{"formula": "hydroxylated α-cristobalite SiO₂(101) (single silanols, 4.9 OH/nm²)", "case": "band of the Si-O stretch of OH bonded to Si (the higher in wavenumber of 2 such; one mode per cell) at the reacting site before the step Al-O-H* + Hf(NMe2)4 → Al-O-Hf(NMe2)3* + HNMe2 (earlier: AlMe3 monomer binds at O-H and loses Me as CH4, then H2O replaces the grafted group's Me with OH, releasing CH4 (twice)), cell area 1.6 nm²", "xc": "r2SCAN+rVV10", "remark": "not checked against measurements", "infrared intensity (per cell, field normal to the surface) [km/mol]": 95}